We ran DFT-r2SCAN on brezinaite (Cr3S4) and found that its shear modulus G is 45 GPa and its Young's modulus is 112 GPa.